Calculated properties

| Crystal | Space group | Method | Stiffness matrix element C11 [GPa] | Stiffness matrix element C12 [GPa] | Stiffness matrix element C13 [GPa] | Stiffness matrix element C33 [GPa] | Stiffness matrix element C44 [GPa] | Stiffness matrix element C66 [GPa] |
|---|---|---|---|---|---|---|---|---|
| SrCu2F8 | No. 82 | r²SCAN | 55.4 | 33.3 | 28.1 | 41.2 | 8.7 | 12.6 |